tetragonal Si<sub>2</sub>Tc<sub>2</sub>U (I4/mmm, no. 139) / r2SCAN / largest atomic moment: 2.30 μB / magnetisation: 0.30 T / size of the spin polarisation at Fermi level: 11 % / lead of parallel spins over the best other order: 62 meV per magnetic atom
monoclinic CoO<sub>6</sub>SrTe<sub>2</sub> (P2<sub>1</sub>/c, no. 14) / r2SCAN+U (remark: the magnetic order is undecided) / largest atomic moment: 2.64 μB / magnetisation: 0.24 T / lead of parallel spins over the best other order: 0.0 meV per magnetic atom
hexagonal AlFe<sub>3</sub>Sc<sub>2</sub> (P6<sub>3</sub>/mmc, no. 194) / r2SCAN / largest atomic moment: 2.42 μB / magnetisation: 0.00 T / size of the spin polarisation at Fermi level: 0.0 % / lead of parallel spins over the best other order: -23 meV per magnetic atom
rhombohedral ClCr<sub>2</sub>CuSe<sub>3</sub> (R-3m, no. 166) / r2SCAN+rVV10 / largest atomic moment: 2.91 μB / magnetisation: 0.50 T / lead of parallel spins over the best other order: 12 meV per magnetic atom; vs expt.: ClCr2CuSe3 (spinel, Fd-3m): saturation moment per atom = 0.629 μB
monoclinic BrClCu (Cm, no. 8) / r2SCAN+rVV10 / largest atomic moment: 0.52 μB / magnetisation: 0.00 T / lead of parallel spins over the best other order: -22 meV per magnetic atom
YMn3Co3P4 (P-6m2) / PBE / largest atomic moment: 1.28 μB / magnetisation: 0.00 T / size of the spin polarisation at Fermi level: 0.0 % / lead of parallel spins over the best other order: -9 meV per magnetic atom
triclinic NaO<sub>6</sub>Si<sub>2</sub>Ti / r2SCAN+U / largest atomic moment: 0.69 μB / magnetisation: 0.00 T / lead of parallel spins over the best other order: -6 meV per magnetic atom
hexagonal Cr<sub>3</sub>Fe<sub>2</sub>O<sub>8</sub> (P6<sub>3</sub>mc, no. 186) / r2SCAN+U / largest atomic moment: 3.94 μB / magnetisation: 0.00 T / lead of parallel spins over the best other order: -100 meV per magnetic atom